Formula  Symmetry  Case  Theory  Result
calcium gallium silicide Ca3Ga4Si2  #12  (110) slab, 7.8 Å thick layer  DFT-r2SCAN  density of electronic states g(E) within roughly 0.2 eV on either side of the Fermi level 0.474 states/eV per atom
cobalt aluminum silicide Co2AlSi2  #164  antimony incorporated on the silicon sublattice, 1/18 substitution  DFT-PBEsol  ΔE_sub 1.68 eV